{"formula": "Mg2BiPO6", "sg": "Cmcm", "case": "Si substituting for Bi, 1 in 4", "xc": "MS-PBEl", "net spin moment of the cell [μB]": 1, "largest spin moment on one atom [μB]": 0.277}